DFT results

crystal & space group & case & theory & remark & result \\
\hline
amorphous SiC:H with a hydrogen content of 42 at.% (simulation cell Si$_{40}$C$_{44}$H$_{60}$) & - & reaction Si-H + H2S → Si-SH + H2 of one molecule with one Si-H bond, H bound to 1 Si is displaced from Si with 2 H and 2 C ligands, at a single representative 1.49 Å bond & r2SCAN on r2SCAN+rVV10 geometries & not checked against measurements; the glass is a bond-switching model & pre-reaction complex (PRC) formation energy from the free gas molecule and the empty glass host 0.67 eV \\
cristobalite-like germanium diselenide & I-42d & Rh$_{Ge}$ & r2SCAN+rVV10 with HSE06 band edges & - & ZPL energy for electron capture by the 0 charge state 1.27 eV; d$_{FC}$ (electron capture, initial charge state 0) 0.28 eV; mean phonon energy ħω for electron capture at q = 0 18 meV; lower bound on the Huang–Rhys factor S for electron capture in charge state 0 15.6; classical activation energy for non-radiative electron capture by a centre of charge 0 0.86 eV; full width at half maximum of the emission band at 300 K for electron capture at charge 0 0.29 eV \\
bulk InF3 & R-3c & etch reaction InF3(s) + 2 H2O(g) → InF(OH)2(g) + 2 HF(g) & HSE06-D3(BJ)//r2SCAN+rVV10 & only r2SCAN+rVV10 has a lab check's verdict & overall energy of reaction per atom etched 3.79 eV \\
MgO & Fm-3m & B on Mg's site next to Sc on Mg's site, charge -1, spin 1/2, about Cs symmetry, nucleus: Sc with 6 O at 2.05 to 2.41 Å and 1 B at 2.38 Å, part of the defect, 2.38 Å from the atom with the most spin & PBEsol on HSE06 geometries & not checked against measurements & eQV_zz/h at the ⁴⁵Sc nucleus -14.9 MHz \\